When gaseous Rh(NH2)3F3 is calculated with ωB97X-D3(BJ) (remark: spin-contaminated), the electric dipole magnitude is 4.03 D.
We ran ωB97X-D3(BJ) on gaseous Ti(SiH2CH3)(CH3)Cp2 and found that its electric dipole magnitude is 2.97 D.